Computed values

* Nb$_3$WMo$_3$ (R3m): r2SCAN a-axis lattice constant 3.077 angstrom, lattice parameter c 43.83 angstrom, ρ$_{calc}$ 10.40 g/cm³, average nearest-neighbor distance 2.708 angstrom, minimum first-shell coordination distance d$_{min}$ of Nb 2.719 angstrom, maximum first-shell bond length around niobium 3.077 angstrom
* ZnFe$_2$Al$_2$O$_7$ (C2/c): PBE+U a-axis lattice constant 13.10 angstrom, cell parameter along the b axis 9.466 angstrom, lattice parameter c 5.255 angstrom, lattice angle β of the conventional cell 110.2 degrees
* TmTb$_2$Ni$_3$Ga$_8$ (Immm): PBE a-axis lattice constant 4.169 angstrom, cell parameter along the b axis 9.662 angstrom, lattice parameter c 11.98 angstrom
* NaNbO$_2$S (P4/mmm): PBEsol a-axis lattice constant 3.913 angstrom, lattice parameter c 4.972 angstrom, ρ$_{calc}$ 3.925 g/cm³, average nearest-neighbor distance 2.224 angstrom, minimum first-shell coordination distance d$_{min}$ of Na 2.767 angstrom, maximum first-shell bond length around sodium 2.767 angstrom
* rhombohedral double perovskite Ba$_2$BiTaO$_6$, under biaxial strain of +2% in the (0001) plane: PBE a-axis lattice constant 6.271 angstrom, lattice parameter c 14.59 angstrom, ρ$_{calc}$ 7.624 g/cm³, average nearest-neighbor distance 2.216 angstrom, minimum first-shell coordination distance d$_{min}$ of O 2.025 angstrom, maximum first-shell bond length around oxygen 2.025 angstrom
* LaRhSi$_3$ (I4mm): r2SCAN a-axis lattice constant 4.272 angstrom, lattice parameter c 9.864 angstrom, ρ$_{calc}$ 6.015 g/cm³, average nearest-neighbor distance 2.539 angstrom [experiment: a = 4.269, c = 9.829 Å (BaNiSn3 type, powder x-ray diffraction)]
* Ba$_4$CaZr$_5$O$_{15}$ (Cmmm): PBE a-axis lattice constant 5.959 angstrom, cell parameter along the b axis 29.72 angstrom, lattice parameter c 4.210 angstrom, ρ$_{calc}$ 5.726 g/cm³, average nearest-neighbor distance 2.267 angstrom, minimum first-shell coordination distance d$_{min}$ of Ba 2.937 angstrom
* CsRb$_3$Cr$_2$F$_{12}$ (P$\bar{4}$m2): PBE+U a-axis lattice constant 6.319 angstrom, lattice parameter c 8.702 angstrom